Calculated properties

Calculations on a neutral Cu vacancy (V$_{Cu}$) in hexagonal CuKTe in P$\bar{6}$m2 (24-atom cell) with PBEsol (remark: doubtful) yield a total magnetization of the cell of 0.129 μ_B and a largest local magnetic moment (spin contribution) of 0.014 μ_B.